Simulation summary

Within rev-vdW-DF2, CCHCHCHC(C)CHC on CO-precovered Ru(0001) (3.9 CO/nm²) (surface cell area 1.02 nm²) is found to have a shortest C–Ru bond length between adsorbate and surface of 1.97 Å and a length of the longest C-C bond within the adsorbed species of 1.48 Å.